Computed values

YbLu3O4Cl4 (Pm) was studied in r²SCAN+D3(BJ), where its atomic volume equals 18.2 Å³ per atom.

Within LAK, ZrFeNi2Pd2 (Imm2, orthorhombic) is found to have a net magnetic moment μ of 0.64 μB/atom.

Within PBEsol+U, KLiCrO4(100) surface (I-4, tetragonal) (13.8-Å-thick slab) (remark: doubtful: it includes the strain energy of another functional's geometry) is found to have a γ_surf of 0.26 J/m².

Within B1WC, Pd substituting for Mo in scheelite-type CaMoO4 (I41/a) (1 in 4) is found to have a computed HOMO-LUMO gap of 2.135 eV.

A thin (100)-oriented layer of TaV5C4 (film thickness ~12 Å, plane indexed on the ordered lattice, W replacing the outermost V atoms) was studied in MS0, where its E_vac − EF equals 4.36 eV.

Neutral V_Sc in MgSc2In (Pmmm, orthorhombic) (32-atom supercell, referenced to the pure elements) was studied in HSE06 (remark: doubtful: it includes the strain energy of another functional's geometry), where its energy of formation equals 1.72 eV.

Co_Zr in Zr2Si (I4/mcm, tetragonal) (substitution level 1/16) was studied in HSE06 (remark: doubtful: it includes the strain energy of another functional's geometry), where its substitution energy equals 2.33 eV.

Lu2Te3(001) surface (Fddd, orthorhombic) (12.6-Å-thick slab) was studied in HSE06, where its computed minimum direct energy gap equals 1.852 eV.